Simulation summary

Si(001)-(2×1):Cl surface with SB steps of the rebonded type, bare only at the reaction site, reaction CH3* + H* → CH4(g) (recombinative desorption) at two neighbouring rebonded atoms at a step's foot (Si-CH3 and Ge-H), surface supercell of 4.73 nm² by HSE06-D3(BJ)//r2SCAN+rVV10 with a ωB97M-V cluster correction (remark: r2SCAN+rVV10 missed its lab check on barriers) → activation barrier 2.97 eV, reverse barrier (from the adsorbed products) 1.15 eV
amorphous SiO₂ with 4.1×10¹⁴ OH/cm², reaction O-H* + O-Ru(EtCp)* → (O)2Ru* + EtCpH (later ligand exchange; following O-H* + Ru(EtCp)(dmpd) → O-Ru(EtCp)* + Hdmpd; the grafted Ru is bonded to one O and one OH of the surface; dmpd = 2,4-dimethylpentadienyl), surface supercell of 1.45 nm² by ωB97M-V//r2SCAN+rVV10 (remark: r2SCAN+rVV10 missed its lab check on barriers; a spin crossing wasn't calculated; may be largely strain; one patch of a glass that a learned potential made) → activation barrier 1.25 eV, reverse barrier (from the adsorbed products) 0.30 eV, overall barrier (largest rise from any state to a later one, desorption included) 3.93 eV
otherwise H-covered Si(111), reaction SiH3Cl(g) → SiH2Cl* + H* (dissociative adsorption) at two neighbouring top atoms (bare Si and bare Si), 1.15 nm² cell by HSE06-D3(BJ)//r2SCAN+rVV10 (remark: r2SCAN+rVV10 missed its lab check on barriers) → activation barrier (from the adsorbed state) 0.09 eV, transition-state energy (relative to the separated reactants) -0.33 eV, reverse barrier 2.37 eV, overall barrier (largest rise from any state to a later one) 0.09 eV
amorphous HfO2 with 6.7 OH per nm², reaction O-H* + Ru(dmpd)2 → O-Ru(dmpd)* + Hdmpd (Ru(dmpd)2 = bis(2,4-dimethylpentadienyl)ruthenium), 1.19 nm² cell by optB88-vdW//r2SCAN+rVV10 (remark: r2SCAN+rVV10 missed its lab check on barriers; an approximate top, which may be no true saddle; one patch of a glass that a learned potential made; the saddle may be that of another motion) → activation barrier (from the adsorbed state) 1.33 eV, transition-state energy (relative to the separated reactants) -0.25 eV
β-Si₃N₄(0001) surface terminated with 6.0 OH nm⁻² and 6.0 NH nm⁻², reaction O-H* + HfCp2Cl2 → O-Hf(C5H5)2Cl* + HCl (HfCp2Cl2 = dichlorobis(cyclopentadienyl)hafnium), supercell area of 1.50 nm² by ωB97M-V//r2SCAN+rVV10 (remark: r2SCAN+rVV10 missed its lab check on barriers; the saddle may be that of another motion; the slab has a lower form) → activation barrier (from the adsorbed state) 0.78 eV, transition-state energy (relative to the separated reactants) -0.13 eV
H-covered (0001) surface of InN, reaction Mg(C5H5)2(g) + H* → MgC5H5* + C5H6(g) (exchange with a surface group; the molecule's C atom bonds to the surface group's H atom, and the rest of the molecule stays on the surface) at a surface In atom, 3/4 ML H, 1.30 nm² supercell by rev-vdW-DF2//r2SCAN+rVV10 (remark: not checked against measurements) → activation barrier (from an intermediate) 1.10 eV, transition-state energy (relative to the separated reactants) 0.12 eV, reverse barrier (from an intermediate) 0.73 eV, overall barrier (largest rise from any state to a later one, desorption included) 1.10 eV